Formula, Symmetry, Functional, Magnetic moment [μB/atom]
Ti4W3Os5Si6, C2, DFT-PBE, 0.00